Crystal & Symmetry & Case & Functional & Incompressibility [GPa] \\
\hline
GdMoO$_{4}$F & No. 14 & - & r²SCAN & 86 \\
tetragonal Bi$_2$MgSn & No. 122 & - & r²SCAN+rVV10 & 36 \\
trigonal Al$_2$PrSi$_2$ & No. 164 & - & r²SCAN & 80 \\
LaCrOS$_{2}$ & No. 62 & - & r²SCAN+rVV10 & 102 \\
Ta$_{2}$GeB & No. 194 & - & r²SCAN & 206 \\
Ca3Cr2O7 & Cmc21 & - & r²SCAN & 166 \\
defect chalcopyrite CdGa$_{2}$S$_{4}$ & - & - & r²SCAN+rVV10 & 46 \\
Cs$_{2}$HgNiCl$_{6}$ (cesium mercury nickel chloride) & No. 139 & - & r²SCAN+rVV10 & 40 \\
La3SbN2 & P-3m1 & - & r²SCAN & 94 \\
LiTbSe$_{2}$ (lithium terbium selenide) & No. 166 & - & r²SCAN & 44 \\
Ba-Pb compound BaPb$_{3}$ & No. 194 & - & r²SCAN & 30 \\
rutile MoO2 & P42/mnm & - & r²SCAN+U+rVV10 & 250 \\
V5Ge3B & P63/mcm & - & r²SCAN & 138 \\
CaCu6Ge2 & P4/mmm & - & r²SCAN+rVV10 & 110 \\
Sc-Rh-Al compound ScRhAl & No. 107 & - & r²SCAN & 125 \\
Ca-Y-Pd compound CaY$_{2}$Pd$_{2}$ & No. 148 & NSP calculation & r²SCAN+rVV10 & 65 \\
Al$_{2}$S$_{3}$ (aluminum sulfide) & No. 167 & - & r²SCAN & 106 \\
Mn$_{2}$Ge$_{3}$O$_{8}$ & No. 12 & - & r²SCAN & 165 \\
Hf-Sn compound Hf$_{3}$Sn & No. 139 & - & r²SCAN+rVV10 & 121 \\
Pb$_{2}$O(CO$_{3}$) & No. 19 & - & r²SCAN+rVV10 & 31 \\
La-Cu-Ag compound La$_{2}$Cu$_{2}$Ag & No. 65 & - & r²SCAN & 58 \\
Ti-Fe-Co compound TiFe$_{2}$Co$_{5}$ & No. 55 & - & r²SCAN & 182 \\
Ba-Mg-Zn compound BaMg$_{6}$Zn$_{4}$ & No. 187 & - & r²SCAN & 44 \\
SrTi$_{2}$O$_{5}$ (strontium titanium oxide) & No. 63 & - & r²SCAN & 148 \\